First-principles data

Formula & Case & Theory & Remark & Log10 of the reaction probability per collision from the gas (300 °C, if the layer doesn't block it) \\
\hline
the reaction HCOOH* → HCOO* + H* on Mo(110) precovered with 8.9 Cl per nm² & 1.12 nm² cell & harmonic transition-state theory on RPBE//rev-vdW-DF2 & the layer rearranges into a higher form than its reference, and a lower one may exist; any barrier to entering the layer is left out & -16.4 \\